At the PBE+D3(BJ) level, the In6P3SbAs2 (10-10) surface in #157 (slab thickness = 19.2 Å) shows an electron affinity χ of 4.0 eV.

According to PBE+rVV10L, a two-dimensional (2D) nanosheet of WSeTe in #160 (N = 3 layers) (remark: doubtful) has an electron affinity χ of 3.2 eV.

At the AM05 level, the Cd2ZnTe3 (11-20) surface in #156 (slab thickness = 6.8 Å) shows an electron affinity χ of 3.6 eV.

At the GGA-PBEsol level, the In2Ga2P3Bi (010) surface in #8 (slab thickness = 4.1 Å) shows an electron affinity χ of 3.6 eV.

At the SCAN level, the ordered Si0.5Ge0.5 (0001) surface in #187 (19.4 Å thick hydrogen-passivated film) shows an electron affinity χ of 3.7 eV.

According to GGA-PBE, a (11-20) film of ZnSiPAs (about 8 Å thick (on the ordered crystal's own axes)) has an electron affinity χ of 4.8 eV.

At the LAK level, the Ge3SSeTe (010) surface in #8 (slab thickness = 4.0 Å) shows an electron affinity χ of 3.9 eV.

At the r²SCAN level, a two-dimensional (2D) nanosheet of BiSbSe3 in #160 (N = 3 layers) (remark: doubtful) shows an electron affinity χ of 4.9 eV.